DFT results

crystal, symmetry, case, functional, remark, result
Ge1 N5 Nb1 Y2, No. 36, hole transport, HSE06+SOC, -, thermopower at 300 K for a doping level of 1e+18 cm⁻³ 474 μV/K; thermopower at 300 K for a doping level of 1e+19 cm⁻³ 280 μV/K; thermopower at 300 K for a doping level of 1e+20 cm⁻³ 115 μV/K; thermopower at 300 K for a doping level of 1e+21 cm⁻³ 48 μV/K
YInTe3, Ama2, -, r2SCAN+rVV10, has imaginary modes, frequency of the most unstable phonon mode -9 cm⁻¹; maximum phonon frequency 201 cm⁻¹; frequency of the highest longitudinal optical (LO) mode at the Γ point 201 cm⁻¹